Within B1WC, SrMg2AsP (Cmme) (2 + 2 superlattice) is found to have a calculated bandgap of 1.21 eV.
Within r2SCAN, YRuPd (Imma) (remark: doubtful: it includes the strain energy of another functional's geometry) is found to have a formation energy from the elements of -0.53 eV per atom.
MgCdScN (P2/m) (periodic 1/1 multilayer) was studied in r2SCAN+D3(BJ), where its formation energy from the elements equals -0.08 eV per atom.
Within MACE-MPA-0 (machine-learned potential), CoSn2 (I4/mcm) is found to have a formation energy from the elements of -0.07 eV per atom.
Within SevenNet-0 (machine-learned potential), Cr6CuPt (Pm-3) (periodic 1/1 multilayer) is found to have a Debye temperature from elastic wave velocities of 273.2 K.
CdHgSn2Se2 (Pccm) (1 + 1 superlattice) was studied in HSE06 (remark: doubtful: it includes the strain energy of another functional's geometry), where its formation energy from the elements equals -0.22 eV per atom.
Within r2SCAN, La2SeSF2 (P4mm) (periodic 1/1 multilayer) is found to have a formation energy from the elements of -3.41 eV per atom.
Within r2SCAN, cubic perovskite BaNbO3 is found to have a formation energy from the elements of -3.17 eV per atom.